Calculated properties

We ran r2SCAN on LaPdPt in Imma and found that its unscreened Drude plasma energy is 3.33 eV, its ħω of the lowest plasmon is 10.30 eV, its negative of the ratio of the real to the imaginary part of the permittivity at 633 nm is 0.05, its total solar absorptance of an opaque surface is 42 %, its daylight transmission at 10 nm thickness is 23 % and its spectral extent of optical hyperbolicity is 0.00 eV.
When Cu$_{3}$Si$_{2}$ in R$\bar{3}$m, no. 166 is calculated with r2SCAN, the unscreened Drude plasma energy is 7.04 eV, the lowest unscreened intraband plasma energy over electric-field directions is 5.06 eV, the ħω of the lowest plasmon is 18.47 eV, the negative of the ratio of the real to the imaginary part of the permittivity at 633 nm is 0.57, the total solar absorptance of an opaque surface is 25 % and the daylight transmission at 10 nm thickness is 16 %.
When Au$_{2}$BaGa$_{3}$ in C2/m, no. 12 is calculated with r2SCAN, the unscreened Drude plasma energy is 4.14 eV, the lowest unscreened intraband plasma energy over electric-field directions is 2.55 eV, the ħω of the lowest plasmon is 11.74 eV, the negative of the ratio of the real to the imaginary part of the permittivity at 633 nm is 0.56, the total solar absorptance of an opaque surface is 35 % and the daylight transmission at 10 nm thickness is 29 %.
We ran r2SCAN on CuNiZr in Cmcm, no. 63 and found that its unscreened Drude plasma energy is 4.55 eV, its lowest unscreened intraband plasma energy over electric-field directions is 3.85 eV, its ħω of the lowest plasmon is 15.26 eV, its negative of the ratio of the real to the imaginary part of the permittivity at 633 nm is 0.03, its total solar absorptance of an opaque surface is 40 % and its daylight transmission at 10 nm thickness is 23 %.
When AgSr$_{2}$Zn in Fm$\bar{3}$m, no. 225 is calculated with r2SCAN, the unscreened Drude plasma energy is 5.15 eV, the ħω of the lowest plasmon is 6.93 eV, the negative of the ratio of the real to the imaginary part of the permittivity at 633 nm is 0.72, the total solar absorptance of an opaque surface is 34 %, the daylight transmission at 10 nm thickness is 54 % and the average interband dielectric loss factor ε″ over the 800–2500 nm band is 14.
When AgAu$_{3}$Ba$_{3}$ in Imm2, no. 44 is calculated with r2SCAN, the unscreened Drude plasma energy is 3.27 eV, the lowest unscreened intraband plasma energy over electric-field directions is 3.03 eV, the ħω of the lowest plasmon is 7.24 eV, the negative of the ratio of the real to the imaginary part of the permittivity at 633 nm is 0.33, the total solar absorptance of an opaque surface is 48 % and the daylight transmission at 10 nm thickness is 43 %.
When Au$_{4}$Ga$_{8}$SiSr in P4mm, no. 99 is calculated with r2SCAN, the unscreened Drude plasma energy is 5.10 eV, the lowest unscreened intraband plasma energy over electric-field directions is 3.02 eV, the ħω of the lowest plasmon is 13.98 eV, the negative of the ratio of the real to the imaginary part of the permittivity at 633 nm is 0.20, the total solar absorptance of an opaque surface is 32 % and the daylight transmission at 10 nm thickness is 18 %.
When AlAuBaIn$_{2}$ in I4mm, no. 107 is calculated with r2SCAN, the unscreened Drude plasma energy is 5.22 eV, the lowest unscreened intraband plasma energy over electric-field directions is 4.82 eV, the ħω of the lowest plasmon is 10.96 eV, the negative of the ratio of the real to the imaginary part of the permittivity at 633 nm is 0.45, the total solar absorptance of an opaque surface is 38 % and the daylight transmission at 10 nm thickness is 30 %.
When YIrAl2 in Cmcm is calculated with r2SCAN, the unscreened Drude plasma energy is 4.13 eV, the lowest unscreened intraband plasma energy over electric-field directions is 3.40 eV, the ħω of the lowest plasmon is 16.17 eV, the negative of the ratio of the real to the imaginary part of the permittivity at 633 nm is 0.11, the total solar absorptance of an opaque surface is 44 % and the daylight transmission at 10 nm thickness is 30 %.
When CoGeNi$_{2}$ in P4/mmm, no. 123 is calculated with r2SCAN, the unscreened Drude plasma energy is 3.15 eV, the ħω of the lowest plasmon is 18.39 eV, the negative of the ratio of the real to the imaginary part of the permittivity at 633 nm is 0.31, the total solar absorptance of an opaque surface is 36 %, the daylight transmission at 10 nm thickness is 17 % and the average interband dielectric loss factor ε″ over the 800–2500 nm band is 46.
When Ir$_{2}$La$_{3}$Sn$_{7}$ in Cmmm, no. 65 is calculated with r2SCAN, the unscreened Drude plasma energy is 3.44 eV, the lowest unscreened intraband plasma energy over electric-field directions is 2.21 eV, the ħω of the lowest plasmon is 13.29 eV, the total solar absorptance of an opaque surface is 44 %, the daylight transmission at 10 nm thickness is 22 % and the spectral extent of optical hyperbolicity is 0.00 eV.
We ran r2SCAN on Au$_{4}$Ca$_{3}$Mg$_{4}$ in Immm, no. 71 and found that its unscreened Drude plasma energy is 4.04 eV, its lowest unscreened intraband plasma energy over electric-field directions is 3.35 eV, its ħω of the lowest plasmon is 9.31 eV, its negative of the ratio of the real to the imaginary part of the permittivity at 633 nm is 1.5, its total solar absorptance of an opaque surface is 25 % and its daylight transmission at 10 nm thickness is 39 %.
When Ir$_{4}$Mn$_{3}$Ni in Pmmm, no. 47 is calculated with r2SCAN, the unscreened Drude plasma energy is 4.70 eV, the lowest unscreened intraband plasma energy over electric-field directions is 4.28 eV, the total solar absorptance of an opaque surface is 34 %, the daylight transmission at 10 nm thickness is 10 %, the spectral extent of optical hyperbolicity is 0.00 eV and the average interband dielectric loss factor ε″ over the 800–2500 nm band is 53.
We ran r2SCAN on Mg3PdAg in Cmcm and found that its unscreened Drude plasma energy is 7.34 eV, its lowest unscreened intraband plasma energy over electric-field directions is 7.12 eV, its ħω of the lowest plasmon is 8.29 eV, its negative of the ratio of the real to the imaginary part of the permittivity at 633 nm is 0.91, its total solar absorptance of an opaque surface is 21 % and its daylight transmission at 10 nm thickness is 32 %.
We ran r2SCAN on NiPdP in P-62m and found that its unscreened Drude plasma energy is 3.94 eV, its total solar absorptance of an opaque surface is 45 %, its daylight transmission at 10 nm thickness is 29 % and its average interband dielectric loss factor ε″ over the 800–2500 nm band is 25.
When CaLa$_{4}$Te$_{8}$Y$_{3}$ in R$\bar{3}$m, no. 166 is calculated with r2SCAN+rVV10, the unscreened Drude plasma energy is 4.19 eV, the lowest unscreened intraband plasma energy over electric-field directions is 4.09 eV, the ħω of the lowest plasmon is 14.99 eV, the negative of the ratio of the real to the imaginary part of the permittivity at 633 nm is 0.15, the total solar absorptance of an opaque surface is 52 % and the daylight transmission at 10 nm thickness is 77 %.